First-principles data

## Fm-3m SrF2(111) on I41/a HfGeO4(001)
r2SCAN+rVV10 with HSE06 band edges results
valence offset (film less substrate): -2.14 eV
conduction offset (film less substrate): 0.687 eV